DFT results

compound  symmetry  functional  average on-site harmonic force constant for copper [N/m]  average on-site harmonic force constant for antimony [N/m]  average on-site harmonic force constant for xenon [N/m]  average on-site harmonic force constant for fluorine [N/m]
CuF20Sb2Xe4  I-4  r2SCAN+rVV10  237  815  203  141